Relaxed structures from a DFT study of these cases:
- a 2-atom Nb cluster on bare θ-TaN(0001), ending in Ta
- a single Nb adatom on bare θ-TaN(0001), ending in Ta
- a 3-atom Nb cluster on bare θ-TaN(0001), ending in Ta
- a 4-atom Nb cluster on bare θ-TaN(0001), ending in Ta
- a 5-atom Nb cluster on bare θ-TaN(0001), ending in Ta
- a 6-atom Nb cluster on bare θ-TaN(0001), ending in Ta

They can include metastable forms and reference structures, such as a clean host or a free molecule. Learned potentials proposed many of the starting structures, and made any amorphous part.

A slab (N36Nb6Ta48), relaxed in RPBE with the first 36 atoms held:
90
Lattice="10.1499 0 0 -5.0749 8.79 0 0 0 27.1" pbc="T T F"
Ta 0 0 2
Ta 5.075 0 2
Ta 2.537 1.465 2
Ta 7.612 1.465 2
Ta 0 2.93 2
Ta 5.075 2.93 2
Ta -2.538 4.395 2
Ta 2.537 4.395 2
Ta 0 5.86 2
Ta 5.075 5.86 2
Ta -2.538 7.325 2
Ta 2.537 7.325 2
N 3.383 0 3.44
N 8.458 0 3.44
N 0.846 1.465 3.44
N 5.921 1.465 3.44
N -1.692 2.93 3.44
N 3.383 2.93 3.44
N 0.846 4.395 3.44
N 5.921 4.395 3.44
N -1.692 5.86 3.44
N 3.383 5.86 3.44
N -4.229 7.325 3.44
N 0.846 7.325 3.44
Ta 0 0 4.88
Ta 5.075 0 4.88
Ta 2.537 1.465 4.88
Ta 7.612 1.465 4.88
Ta 0 2.93 4.88
Ta 5.075 2.93 4.88
Ta -2.538 4.395 4.88
Ta 2.537 4.395 4.88
Ta 0 5.86 4.88
Ta 5.075 5.86 4.88
Ta -2.538 7.325 4.88
Ta 2.537 7.325 4.88
N 3.386 0.002 6.341
N 0.844 1.466 6.342
N 5.921 1.466 6.348
N 3.386 2.93 6.342
N 8.455 2.927 6.345
N 0.844 4.394 6.342
N 5.917 4.397 6.349
N -1.691 5.859 6.342
N 3.387 5.863 6.349
N 0.848 7.326 6.347
N 5.919 7.322 6.346
N 3.38 8.788 6.348
Ta 5.078 0.002 7.815
Ta 10.147 0 7.805
Ta 2.538 1.469 7.804
Ta 7.611 1.459 7.822
Ta -0.005 2.928 7.807
Ta 5.075 2.93 7.817
Ta 2.536 4.398 7.798
Ta 7.611 4.394 7.803
Ta -0.001 5.863 7.807
Ta 5.074 5.862 7.835
Ta -2.536 7.327 7.798
Ta 2.539 7.322 7.823
N 3.394 0.019 9.235
N 0.85 1.481 9.236
N 3.374 2.922 9.22
N 8.46 2.911 9.242
N 0.813 4.392 9.234
N -1.677 5.859 9.236
N 5.921 1.459 9.274
N 5.912 4.407 9.281
N 3.409 5.861 9.276
N -4.221 7.329 9.252
N 0.832 7.329 9.252
N 3.37 8.787 9.272
Ta 0.013 0.006 10.703
Ta 2.531 1.465 10.73
Ta -0.021 2.914 10.745
Ta -2.511 4.391 10.698
Ta 2.51 4.382 10.662
Ta 0.009 5.841 10.741
Ta -2.483 7.348 10.694
Ta 7.599 1.441 10.77
Ta 5.034 2.95 10.757
Ta 2.531 7.298 10.779
Ta 0.015 8.777 10.752
Ta 5.163 5.896 10.911
Nb 6.273 3.673 13.019
Nb 3.455 5 13.003
Nb -2.299 5.818 13.077
Nb 3.823 8.015 13.051
Nb -3.637 8.229 13.056
Nb 5.367 6.037 14.151
